r2SCAN predicts that LiSbSe2 [Cmme] has an energy relative to the I41/amd ordering of 14.86 meV/atom.